Task: estimate the r²SCAN+D3(BJ) result for Ca3SnSe4 (space group P4/mmm) (at 1 GPa).
Answer: computed bandgap 0.46 eV

When unstrained CMo2 (hexagonal, L'3 type, P63/mmc) is measured, the band gap is 0 eV (a metal, no gap).
Q: What does WC give for CMo2 (space group P-3m1) (+1.5% biaxial strain in the (10-10) plane, other dimensions held)?
A: The computed bandgap is 0.00 eV.